Computed values

[r2SCAN+rVV10//rev-vdW-DF2] the reaction Ru(acac)2(CO)2* → Ru(CH3C(O)CHC(CH2)O)(acac)(CO)2* + H* on Ru(0001) precovered with 15.7 Si per nm², 1.59 nm² cell, acac: acetylacetonate (remark: this method puts whole depositions too far uphill; an adsorbed state may be short-lived; the search may have missed a lower arrangement of the layer): reaction energy with each species adsorbed separately = -3.19 eV
[RPBE//rev-vdW-DF2] breakdown of CH3OH* into CH3* and OH* on an Mo(110) surface carrying a preadsorbed F layer of 10.7 atoms per nm², in-plane cell area 1.12 nm² (remark: not checked against measurements; the layer rearranges into a lower form than its reference; the layer has a lower arrangement that the search missed): reaction energy with each species adsorbed separately = -1.34 eV